First-principles data

With rev-vdW-DF2, we obtain for an anti-aligned SnSe₂-on-HfSe₂ bilayer in the AbC BaC registry (anion positions in capital letters, lowest plane first, strained to remove the lattice mismatch) (remark: not checked against measurements) a VBM relative to the vacuum level above of -5.872 eV and a conduction band edge with respect to the vacuum level above the slab of -5.415 eV.

With rev-vdW-DF2, we obtain for the HfS₂/Ga₂S₃ heterobilayer with polar α-In₂Se₃-type Ga₂S₃ (1×1 HfS₂ overlayer on the sixfold side of a 1×1 polar layer strained to match it, polarization directed away from the overlayer) (remark: not checked against measurements) a VBM relative to the vacuum level above of -6.527 eV and a conduction band edge with respect to the vacuum level above the slab of -5.400 eV.

With optB86b-vdW, we obtain for a 3-layer stack of InSe in AbbA CaaC AbbA stacking (sites lettered from the bottom, anions in capitals) (remark: not checked against measurements) a VBM relative to the vacuum level above of -5.678 eV and a conduction band edge with respect to the vacuum level above the slab of -4.878 eV.

With r²SCAN+rVV10, we obtain for a MoSe₂/MoSe₂/WSe₂ trilayer (bottom to top) with AbA CaC AcA stacking (anion positions in capital letters, lowest plane first, strained to remove the lattice mismatch) (remark: not checked against measurements) a VBM at Γ relative to the vacuum level above of -5.210 eV, a layer-projected weight of the valence band maximum (VBM) on layer 1 from the bottom of 18 %, a layer-projected weight of the valence band maximum (VBM) on layer 2 from the bottom of 54 %, a layer-projected weight of the valence band maximum (VBM) on layer 3 from the bottom of 28 %, a CB edge position (0.56 of the way from the zone centre to K) vs. top vacuum level of -3.989 eV and a CBM weight on layer 1 from the bottom of 28 %.

Calculations on parallel-stacked bilayer BN (Ab Bc registry) (layers pressed together at 0.5 GPa, registry given from bottom to top, anions as capital letters) with HSE06 on r²SCAN+rVV10 geometries (remark: not checked against measurements) yield a VBM at K relative to the vacuum level above of -6.504 eV, a layer-projected weight of the valence band maximum (VBM) on layer 1 from the bottom of 100 % and a layer-projected weight of the valence band maximum (VBM) on layer 2 from the bottom of 0.00 %.

With r²SCAN+rVV10, we obtain for a 5-layer stack of MoS2 in AbA CaC AbA BcB CaC stacking (stacking sequence read from the bottom up, capital letters denote anions) (remark: not checked against measurements) a VBM at Γ relative to the vacuum level above of -5.604 eV, a layer-projected weight of the valence band maximum (VBM) on layer 1 from the bottom of 2 %, a layer-projected weight of the valence band maximum (VBM) on layer 2 from the bottom of 10 %, a layer-projected weight of the valence band maximum (VBM) on layer 3 from the bottom of 30 %, a layer-projected weight of the valence band maximum (VBM) on layer 4 from the bottom of 43 % and a layer-projected weight of the valence band maximum (VBM) on layer 5 from the bottom of 16 %.

With HSE06 on r²SCAN+rVV10 geometries, we obtain for trilayer WS₂–MoS₂–WS₂ stacked AbA–BcB–CaC from the bottom up (anion positions in capital letters, lowest plane first, strained to remove the lattice mismatch) (remark: not checked against measurements) a VBM at Γ relative to the vacuum level above of -5.767 eV, a layer-projected weight of the valence band maximum (VBM) on layer 1 from the bottom of 18 %, a layer-projected weight of the valence band maximum (VBM) on layer 2 from the bottom of 47 %, a layer-projected weight of the valence band maximum (VBM) on layer 3 from the bottom of 35 %, a CBM energy at the K point referenced to the top-surface vacuum level of -4.262 eV and a CBM weight on layer 1 from the bottom of 0.00 %.

With HSE06 on r²SCAN+rVV10 geometries, we obtain for an α-In2Se3-type monolayer of Ga2S3 (at -4% biaxial strain, relaxed from a polar start, fourfold metal below and sixfold above) (remark: not checked against measurements) a VBM energy at 0.22 of the Γ→M path referenced to the vacuum level above of -7.171 eV and an E_CBM at M w.r.t. the vacuum above the top surface of -4.639 eV.

Calculations on an antiparallel HfSe₂ homobilayer with the stacking sequence AbC AcB (layers pressed together at 2 GPa, registry given from bottom to top, anions as capital letters) with DFT (LDA) (remark: not checked against measurements) yield a VBM relative to the vacuum level above of -5.447 eV and a conduction band edge with respect to the vacuum level above the slab of -5.269 eV.

With optB86b-vdW, we obtain for a bilayer of GaSe-type In2SSe (Se-In-In-S from the bottom) on InSe in AbbA BccB stacking (anion positions in capital letters, lowest plane first, strained to remove the lattice mismatch) (remark: not checked against measurements) a VBM relative to the vacuum level above of -6.104 eV and a conduction band edge with respect to the vacuum level above the slab of -5.030 eV.

Calculations on a stack of two identically oriented ZrSe₂ monolayers in the AbC BcA arrangement (stacking sequence read from the bottom up, capital letters denote anions) with rev-vdW-DF2 with spin-orbit coupling (remark: not checked against measurements; rough, as the gap is nearly or fully closed) yield a VBM at Γ relative to the vacuum level above of -5.548 eV, a layer-projected weight of the valence band maximum (VBM) on layer 1 from the bottom of 50 %, a layer-projected weight of the valence band maximum (VBM) on layer 2 from the bottom of 50 %, an E_CBM at M w.r.t. the vacuum above the top surface of -5.437 eV, a CBM weight on layer 1 from the bottom of 50 % and a CBM weight on layer 2 from the bottom of 50 %.

Calculations on a 5-layer stack of WSe2 in AbA BcB CaC AbA CaC stacking (sites lettered from the bottom, anions in capitals) with rev-vdW-DF2 (remark: not checked against measurements) yield a VBM relative to the vacuum level above of -5.076 eV and a conduction band edge with respect to the vacuum level above the slab of -4.043 eV.

Calculations on a 5-layer stack of WS2 in AbA BcB AbA BcB CbC stacking (sites lettered from the bottom, anions in capitals) with rev-vdW-DF2 (remark: not checked against measurements) yield a VBM relative to the vacuum level above of -5.383 eV and a conduction band edge with respect to the vacuum level above the slab of -4.303 eV.

Calculations on an antiparallel bilayer of HfSe2 on ZrSe2 in AbC BaC stacking (sites lettered from the bottom, anions in capitals, strained to a common lattice) with optB86b-vdW (remark: not checked against measurements) yield a VBM relative to the vacuum level above of -5.649 eV and a conduction band edge with respect to the vacuum level above the slab of -5.369 eV.

With rev-vdW-DF2 with spin-orbit coupling, we obtain for a parallel bilayer of SnS2 on H-MoTe2 in AbA CaB stacking (anion positions in capital letters, lowest plane first, strained to remove the lattice mismatch) (remark: not checked against measurements; rough, as the gap is nearly or fully closed) a VBM at K relative to the vacuum level above of -5.285 eV, a layer-projected weight of the valence band maximum (VBM) on layer 1 from the bottom of 100 %, a layer-projected weight of the valence band maximum (VBM) on layer 2 from the bottom of 0.00 %, an E_CBM at M w.r.t. the vacuum above the top surface of -5.390 eV, a CBM weight on layer 1 from the bottom of 3 % and a CBM weight on layer 2 from the bottom of 97 %.

Calculations on a bilayer of H-WSTe (Te-W-S from the bottom) on WSe2 in AbA BcB stacking (sites lettered from the bottom, anions in capitals, strained to a common lattice) with r²SCAN+rVV10 (remark: not checked against measurements) yield a VBM at Γ relative to the vacuum level above of -5.954 eV, a layer-projected weight of the valence band maximum (VBM) on layer 1 from the bottom of 2 %, a layer-projected weight of the valence band maximum (VBM) on layer 2 from the bottom of 98 %, a CBM energy at the K point referenced to the top-surface vacuum level of -5.186 eV, a CBM weight on layer 1 from the bottom of 100 % and a CBM weight on layer 2 from the bottom of 0.00 %.

Calculations on a 3-layer stack of MoSi2N4 in AbBcBbA CaAbAaC AbBcBbA stacking (stacking sequence read from the bottom up, capital letters denote anions) with HSE06 on r²SCAN+rVV10 geometries (remark: not checked against measurements) yield a VBM at Γ relative to the vacuum level above of -5.718 eV, a layer-projected weight of the valence band maximum (VBM) on layer 1 from the bottom of 6 %, a layer-projected weight of the valence band maximum (VBM) on layer 2 from the bottom of 88 %, a layer-projected weight of the valence band maximum (VBM) on layer 3 from the bottom of 6 %, a CBM energy at the K point referenced to the top-surface vacuum level of -3.492 eV and a CBM weight on layer 1 from the bottom of 50 %.

With r²SCAN+rVV10, we obtain for a bilayer of α-In2Se3-type Ga2Se3 (fourfold side up) on α-In2Se3-type Ga2Se3 (fourfold side down) in AbBcA CaBbC stacking (stacking sequence read from the bottom up, capital letters denote anions) (remark: not checked against measurements) a VBM energy at 0.32 of the Γ→M path referenced to the vacuum level above of -5.059 eV, a layer-projected weight of the valence band maximum (VBM) on layer 1 from the bottom of 50 %, a layer-projected weight of the valence band maximum (VBM) on layer 2 from the bottom of 50 %, an E_CBM at M w.r.t. the vacuum above the top surface of -3.782 eV, a CBM weight on layer 1 from the bottom of 50 % and a CBM weight on layer 2 from the bottom of 50 %.

With DFT (PBEsol), we obtain for a monolayer of SnSe isostructural with SnS (ε_xx = ε_yy = -4%, geometry optimized from a polar structure) (remark: not checked against measurements; it has no polar well) a VBM relative to the vacuum level above of -4.232 eV and a conduction band edge with respect to the vacuum level above the slab of -3.313 eV.

Calculations on a parallel heterobilayer of PtSe₂ on GaSe with AbbA BcA stacking (anion positions in capital letters, lowest plane first, strained to remove the lattice mismatch) with optB86b-vdW (remark: not checked against measurements) yield a VBM relative to the vacuum level above of -5.620 eV and a conduction band edge with respect to the vacuum level above the slab of -4.502 eV.

With HSE06 on r²SCAN+rVV10 geometries, we obtain for an SnS-type monolayer of GeS (at -2% biaxial strain, relaxed from a polar start) (remark: not checked against measurements) a VBM at Γ relative to the vacuum level above of -5.475 eV and a conduction band minimum at Γ relative to the top vacuum level of -3.235 eV.

With rev-vdW-DF2 with spin-orbit coupling, we obtain for an R-stacked bilayer of trigonal prismatic MoSe₂ with the top-layer anions directly above the bottom-layer metal atoms (under -1% biaxial strain, stacking listed bottom to top, anions in uppercase) (remark: not checked against measurements) a VBM at K relative to the vacuum level above of -5.394 eV, a layer-projected weight of the valence band maximum (VBM) on layer 1 from the bottom of 1 %, a layer-projected weight of the valence band maximum (VBM) on layer 2 from the bottom of 99 %, a CB edge position (0.55 of the way from the zone centre to K) vs. top vacuum level of -4.211 eV, a CBM weight on layer 1 from the bottom of 58 % and a CBM weight on layer 2 from the bottom of 42 %.

Calculations on a stack of α-In2Se3 (fourfold side down), α-In2Se3 (fourfold side down) and α-In2Se3 (fourfold side up) (bottom to top) in AbBcA CaAbC BaCcB stacking (stacking sequence read from the bottom up, capital letters denote anions) with rev-vdW-DF2 (remark: not checked against measurements; rough, as the gap is nearly or fully closed) yield a VBM relative to the vacuum level above of -5.238 eV and a conduction band edge with respect to the vacuum level above the slab of -5.312 eV.

With rev-vdW-DF2 with spin-orbit coupling, we obtain for an anti-aligned SnS₂-on-HfS₂ bilayer in the AbC BaC registry (anion positions in capital letters, lowest plane first, strained to remove the lattice mismatch) (remark: not checked against measurements) a VBM at Γ relative to the vacuum level above of -6.559 eV, a layer-projected weight of the valence band maximum (VBM) on layer 1 from the bottom of 99 %, a layer-projected weight of the valence band maximum (VBM) on layer 2 from the bottom of 1 %, an E_CBM at M w.r.t. the vacuum above the top surface of -5.508 eV, a CBM weight on layer 1 from the bottom of 53 % and a CBM weight on layer 2 from the bottom of 47 %.